First-principles data

Calculations on an In atom (in C4H10In; bonded to 2 C, and to 2 O of the surface) of reacted InEt3 (split into C4H10In (on O) and C2H5 (on In)) on bare amorphous InGaZnO4 (coverage 0.86 per nm²) with HSE06 ΔSCF on r2SCAN+rVV10 geometries (remark: its lab check passed, but had no case like this; one small patch, and a learned potential made the glass; other products may be lower) yield a ΔBE(In 3d5/2) vs. the substrate peak of -0.26 eV.